Calculated properties

HSE06 gives ZrScInAl [I4/mmm] a lowest zone-center optical phonon frequency (negative if imaginary) of 107.5 cm-1. PBEsol predicts that AgIn$_3$As$_2$Te$_2$ [P$\bar{4}$m2] has a formation energy from the elements of -0.2 eV per atom.